{"compound": "Na2H6SeSO10", "space_group": "P1", "system": "neutral interstitial S, 40-atom host supercell", "method": "PBE0+D3(BJ)", "theoretical widest gap near the Fermi level [eV]": 4.827, "theoretical gap between filled and empty levels [eV]": 4.827}